{"formula": "tetragonal LiBeAs", "sg": "P4/nmm", "xc": "AM05", "computed lowest direct band-gap energy E_dir [eV]": 1.357}